DFT results

1. Mg substituting for Ni at the Σ5 (310)[001] symmetric tilt grain boundary in CsCl-type NiAl, most stable site, one solute atom per 0.78 nm²: DFT-r2SCAN minimum Mg-Ni distance from the solute 2.30 Å, minimum Mg-Al distance from the solute 2.65 Å, Mg solute charge from Bader analysis 1.57 e, V_Voronoi of the Mg solute 15.1 Å³